Calculated properties

Crystal; Symmetry; Case; Theory; Remark; Result
TiSSe; -; freestanding sheet, double layer, interlayer rotation 180°, S at the Ti top site; PBE+D3(BJ); -; "density of states within about 0.2 eV of the Fermi level 0.255 states/eV per atom; binding energy of the two layers 0.477 J/m²"
ordered PtS0.5Te0.5; -; freestanding sheet, two monolayers in the same orientation, sulfur above tellurium; PBE+D3(BJ); -; "lattice constant a 3.773 Å; mean distance to the nearest neighbour 2.469 Å"
Hf2ZrCB2; P3m1; -; PET-OMat-S (machine-learned potential); -; "shear modulus (Hill average) 94.01 GPa; Young's modulus (Hill average) 240.4 GPa; elastic constant C11 306.3 GPa; elastic constant C12 116.5 GPa; elastic constant C13 134.9 GPa; elastic constant C33 249.3 GPa"
ordered In0.5Ga0.5Se0.5Te0.5; -; freestanding sheet; PBE0@PBE; -; computed smallest direct gap 1.745 eV
IrCo2Pt; No. 12; -; PBEsol; -; formation energy 0.04 eV/atom
Co3SiGe; No. 187; SL with (m, n) = (1, 1); PBEsol; -; magnetic moment 0.35 μB/atom
TaNbPSbS2; No. 8; SL with (m, n) = (1, 1); PET-OMAD-S (machine-learned potential); -; bulk modulus 90 GPa
B2CTe; -; freestanding sheet; LDA; doubtful; work function 3.30 eV